{"compound": "NiSi3P4", "space_group": "I-42m", "method": "GW (G₀W₀@r²SCAN)", "Z factor at the valence band edge": 0.73, "quasiparticle renormalization factor Z at the CBM": 0.77}
{"compound": "Al4CoBa", "space_group": "Pmma", "method": "r2SCAN", "E_f [eV per atom]": -0.34}
{"compound": "Mn3CaN3", "space_group": "P2_1/m", "method": "r2SCAN", "E_f [eV per atom]": -0.77}
{"compound": "PaCeRb2Te4", "space_group": "P2/m", "method": "r²SCAN+rVV10", "Ce 5d contribution to N(E_F) in states per eV per Ce atom": 0.26, "Ce 4f contribution to N(E_F) in states per eV per Ce atom": 0.55, "Pa 6d contribution to N(E_F) in states per eV per Pa atom": 0.54, "Pa 5f contribution to N(E_F) in states per eV per Pa atom": 0.69, "Te 5s contribution to N(E_F) in states per eV per Te atom": 0.002, "Te 5p contribution to N(E_F) in states per eV per Te atom": 0.028}
{"compound": "PdRh2Mg5", "space_group": "Pbam", "method": "r2SCAN", "4d-projected electron count per Rh site in the occupied bands": 9.0, "centroid of the occupied Rh 4d PDOS (E_F = 0) [eV]": -2.10, "4d-projected electron count per Pd site in the occupied bands": 9.7, "centroid of the occupied Pd 4d PDOS (E_F = 0) [eV]": -3.57}
{"compound": "YZrRh2", "space_group": "P4/mmm", "method": "r2SCAN", "absorption cross section per particle volume (C_abs/V) for a small sphere immersed in water, 400 to 700 nm [μm²/μm³]": 17, "absorption cross section per particle volume (C_abs/V) for a small sphere immersed in water, 700 to 1350 nm [μm²/μm³]": 7.1}
{"compound": "ordered Hg0.5Zn0.5F3", "space_group": "P-1", "method": "r2SCAN", "reflectance at 450 nm [%]": 12, "reflectance at 550 nm [%]": 27, "reflectance at 633 nm [%]": 24, "reflectance at 650 nm [%]": 21}
{"compound": "SnLa3N", "space_group": "P6_3/mmc", "method": "r²SCAN+rVV10", "calculated band gap including spin-orbit coupling [eV]": 0.00}